DFT results

DFT-HSE06 run on AuBiOS in #67, point defect N(O), 25% N finished: density of states within about 0.4 eV of the Fermi level = 0.135 states/eV per atom
r2SCAN-L run on beta-diniobium carbide in #162, point defect Rh(Nb), 1 in 18 finished: density of states within about 0.4 eV of the Fermi level = 0.466 states/eV per atom
DFT (LDA) run on Y2Ni3Cu in #194 finished: density of states within about 0.4 eV of the Fermi level = 0.606 states/eV per atom
DFT (LDA) run on Cu3BiSe4 in #31, point defect Zn(Cu) (site 1 of 2), 1 in 12 finished: density of states within about 0.4 eV of the Fermi level = 0.598 states/eV per atom
DFT-HSE06 run on Sr2Pt4CuAl3 in #115, point defect In(Al) (4-fold site), 1 in 12 finished: density of states within about 0.4 eV of the Fermi level = 0.374 states/eV per atom
DFT-HSE06 run on Y5SnTe4 in #87, neutral point defect H(i), 30-atom cell finished: density of states within about 0.4 eV of the Fermi level = 0.386 states/eV per atom
DFT-HSE06 run on Ti2MoC2Si in #156, point defect Ga(Si) (6-fold site), 1 in 8 finished: density of states within about 0.4 eV of the Fermi level = 0.291 states/eV per atom
r2SCAN+D3(BJ)-ATM run on Pt3Ag3Te8 in #166, neutral point defect Ag(Te) (next to 1 Ag and 3 Pt), 28-atom cell finished: density of states within about 0.4 eV of the Fermi level = 0.522 states/eV per atom
DFT-HSE06 run on BaNbAs in P4/nmm, neutral Ba vacancy, 24-atom cell finished: density of states within about 0.4 eV of the Fermi level = 0.357 states/eV per atom
r2SCAN+rVV10 run on HfZr4Zn5 in #123 finished: density of states within about 0.4 eV of the Fermi level = 0.419 states/eV per atom
DFT-r2SCAN run on Mo3SnS6Se2 in P3m1, Ge substituting for Sn, 1 in 4 (remark: doubtful: the average over energy may be far from the value at the Fermi level itself, and can even change the other way) finished: density of states within about 0.4 eV of the Fermi level = 0.072 states/eV per atom
DFT (LDA) run on Cu2MnGeSe4 in I-42m finished: density of states within about 0.4 eV of the Fermi level = 0.222 states/eV per atom, spin polarisation near the Fermi level = 12.82 %, largest spin moment on one atom = 4.426 μB
optB88-vdW run on Co2Ni6SiGe3 in #6 finished: density of states within about 0.4 eV of the Fermi level = 0.603 states/eV per atom
DFT-r2SCAN run on YFeC in P42/mmc, neutral Y vacancy, 24-atom cell finished: density of states within about 0.4 eV of the Fermi level = 0.506 states/eV per atom, spin polarisation near the Fermi level = -42.56 %, net spin moment of the cell = 13.89 μB, largest spin moment on one atom = 2.514 μB
r2SCAN+SOC run on Mg3TiZn8 in #156, point defect Sn(Mg) (next to 4 Mg and 12 Zn), 1 in 9 finished: density of states within about 0.4 eV of the Fermi level = 0.471 states/eV per atom
DFT-HSE06 run on rock-salt GaTe in Fm-3m, N substituting for Te, 1 in 16 finished: density of states within about 0.4 eV of the Fermi level = 0.331 states/eV per atom
DFT (LDA) run on ZrCo3Ni3Ge6 in P31m, neutral Ni vacancy, 39-atom cell finished: density of states within about 0.4 eV of the Fermi level = 0.676 states/eV per atom
MS-PBEl run on Pt2In3 in #164 finished: density of states within about 0.4 eV of the Fermi level = 0.238 states/eV per atom
DFT-HSE06 run on NiPtBi3 in #11 finished: density of states within about 0.4 eV of the Fermi level = 0.418 states/eV per atom
DFT-HSE06 run on Ag7Al in Fm-3m, neutral Al interstitial, 32-atom cell finished: density of states within about 0.4 eV of the Fermi level = 0.243 states/eV per atom
SCAN run on Al3C in #166 finished: density of states within about 0.4 eV of the Fermi level = 0.229 states/eV per atom
DFT (LDA) run on In8P3Sb5 in P4mm finished: density of states within about 0.4 eV of the Fermi level = 0.416 states/eV per atom
OFR2 run on TaWSe4 in Pmma finished: density of states within about 0.4 eV of the Fermi level = 0.471 states/eV per atom
DFT-HSE06 run on Ag6Cu3Al2In in #12 finished: density of states within about 0.4 eV of the Fermi level = 0.253 states/eV per atom